Simulation summary

Formula & System & Method & Remark & E$_{des}$(product) [eV] \\
\hline
amorphous SiO2 with 4.1 OH per nm² & etch step (*O)SiF3 + H2O(g) → *OH + SiF3(OH)(g) (H2O breaking the last Si-O back bond; once the site has reacted with 2 HF), at a site where one Si atom starts bonded to F at 1.56, F at 1.57, F at 1.57, O at 1.60 Å, 1.45 nm² cell & HSE06-D3(BJ)//r2SCAN+rVV10 & not checked against measurements; a better way to the gas may need less; one patch of a glass that a learned potential made; one site of one small amorphous model; the surface is metastable, as it has a lower form & 0.69 \\